| crystal | symmetry | method | remark | result |
|---|---|---|---|---|
| Pd4Se3S5 | P3m1 | PET-OMat-S (machine-learned potential) | doubtful: it includes the strain energy of another functional's geometry | PdSe2–PdS2 mixing energy (P-3m1 endmembers as reference) 6.300 meV per atom |
| C3FN | P2_1/m | rVV10 | without LO-TO splitting | highest-frequency Γ mode without LO–TO splitting 2337 cm⁻¹ |